Simulation summary

Q: What does r2SCAN+rVV10 give for HfO2 in the tetragonal P42/nmc structure with Sr replacing 3.12% of the cations, charge-balanced by vacancies on 1.56% of the O sites (lattice-matched to the polar phase's (111) plane under +1% biaxial strain, own minimum-energy orientation, cation disorder from a single Hf31SrO63 SQS) (remark: not checked against measurements; the tetragonal cell is distorted, and is tetragonal only on average)?
A: The smallest of the three pseudocubic lattice parameters is 5.091 angstrom, the intermediate pseudocubic lattice parameter is 5.104 angstrom and the long-axis lattice parameter of the pseudocubic cell is 5.166 angstrom.

Q: What does HSE06 give for HfO2 in the tetragonal P42/nmc structure with Y replacing 12.5% of the cations, charge-balanced by vacancies on 3.12% of the O sites (σ = 0, single SQS configuration, Hf28Y4O62) (remark: not checked against measurements; the tetragonal cell is distorted, and is tetragonal only on average)?
A: The smallest of the three pseudocubic lattice parameters is 5.112 angstrom, the intermediate pseudocubic lattice parameter is 5.114 angstrom and the long-axis lattice parameter of the pseudocubic cell is 5.140 angstrom.

Task: estimate the PBEsol result for the antipolar Pbca phase of ZrO2 with 12.5% Si substitution on the cation sublattice (σ = 0, single SQS configuration, Zr28Si4O64) (remark: not checked against measurements).
Answer: smallest of the three pseudocubic lattice parameters 5.006 angstrom, intermediate pseudocubic lattice parameter 5.077 angstrom and long-axis lattice parameter of the pseudocubic cell 5.160 angstrom

Q: What does LDA give for tetragonal (P42/nmc) ZrO2 with Ba on 3.12% of the cation sites and compensating vacancies on 1.56% of the O sites (clamped to the polar phase's (001) plane at -3% biaxial strain, in its own lowest orientation, one quasi-random Zr31BaO63 cell) (remark: not checked against measurements)?
A: The smallest of the three pseudocubic lattice parameters is 4.867 angstrom, the intermediate pseudocubic lattice parameter is 5.075 angstrom and the long-axis lattice parameter of the pseudocubic cell is 5.184 angstrom.

Q: What does r2SCAN+rVV10 give for monoclinic P21/c ZrO2 doped with 9.38% Ti on the cation sites (σ = 0, single SQS configuration, Zr29Ti3O64) (remark: not checked against measurements)?
A: The smallest of the three pseudocubic lattice parameters is 5.101 angstrom, the intermediate pseudocubic lattice parameter is 5.198 angstrom and the long-axis lattice parameter of the pseudocubic cell is 5.283 angstrom.

Q: What does LDA give for monoclinic (P21/c) Hf0.25Zr0.75O2 (stress-free, one quasi-random Zr24Hf8O64 cell)?
A: The smallest of the three pseudocubic lattice parameters is 5.076 angstrom, the intermediate pseudocubic lattice parameter is 5.171 angstrom and the long-axis lattice parameter of the pseudocubic cell is 5.234 angstrom.

Task: estimate the r²SCAN result for HfO2 in the tetragonal P42/nmc structure with Sc replacing 18.8% of the cations, charge-balanced by vacancies on 4.69% of the O sites (σ = 0, single SQS configuration, Hf26Sc6O61) (remark: not checked against measurements; the tetragonal cell is distorted, and is tetragonal only on average; nearer to cubic than to tetragonal).
Answer: smallest of the three pseudocubic lattice parameters 5.074 angstrom, intermediate pseudocubic lattice parameter 5.080 angstrom and long-axis lattice parameter of the pseudocubic cell 5.095 angstrom

Task: estimate the PBEsol result for the antipolar Pbca phase of ZrO2 with Ca substituted on 3.12% of the cation sites and 1.56% of the O sites vacant for charge compensation (lattice-matched to the polar phase's (111) plane under 0% biaxial strain, own minimum-energy orientation, cation disorder from a single Zr31CaO63 SQS) (remark: not checked against measurements).
Answer: smallest of the three pseudocubic lattice parameters 5.039 angstrom, intermediate pseudocubic lattice parameter 5.092 angstrom and long-axis lattice parameter of the pseudocubic cell 5.259 angstrom

Task: estimate the r²SCAN result for Ce-substituted HfO2 with the tetragonal P42/nmc structure and an Ce cation fraction of 37.5% (σ = 0, single SQS configuration, Hf20Ce12O64) (remark: the tetragonal cell is distorted, and is tetragonal only on average).
Answer: smallest of the three pseudocubic lattice parameters 5.209 angstrom, intermediate pseudocubic lattice parameter 5.233 angstrom and long-axis lattice parameter of the pseudocubic cell 5.322 angstrom

Q: What does r2SCAN+rVV10 give for magnesium-doped HfO2, monoclinic P21/c polymorph, 3.12% cation-site substitution, 1.56% of O sites vacant as compensation (lattice-matched to the polar phase's (001) plane under +3% biaxial strain, own minimum-energy orientation, cation disorder from a single Hf31MgO63 SQS) (remark: not checked against measurements)?
A: The smallest of the three pseudocubic lattice parameters is 5.077 angstrom, the intermediate pseudocubic lattice parameter is 5.166 angstrom and the long-axis lattice parameter of the pseudocubic cell is 5.379 angstrom.

Task: estimate the r²SCAN result for monoclinic (P21/c) Hf0.25Zr0.75O2 with Sc on 6.25% of the cation sites and compensating vacancies on 1.56% of the O sites (stress-free, one quasi-random Zr23Hf7Sc2O63 cell) (remark: not checked against measurements).
Answer: smallest of the three pseudocubic lattice parameters 5.149 angstrom, intermediate pseudocubic lattice parameter 5.205 angstrom and long-axis lattice parameter of the pseudocubic cell 5.319 angstrom

Task: estimate the r²SCAN result for neodymium-doped HfO2, monoclinic P21/c polymorph, 6.25% cation-site substitution, 1.56% of O sites vacant as compensation (σ = 0, single SQS configuration, Hf30Nd2O63) (remark: not checked against measurements).
Answer: smallest of the three pseudocubic lattice parameters 5.139 angstrom, intermediate pseudocubic lattice parameter 5.218 angstrom and long-axis lattice parameter of the pseudocubic cell 5.311 angstrom